{"compound": "Si", "space_group": "Fd-3m", "system": "interstitial Ga at the 30° Shockley partial, Burgers vector 1/6⟨112⟩, line along ⟨110⟩, glide plane (111), core structure: glide set, with its core atoms paired along the line, one defect per 15.4 Å of line", "method": "r2SCAN", "remark": "not checked against measurements", "ε(+1/0) − E_VBM,bulk at the core [eV]": 0.62}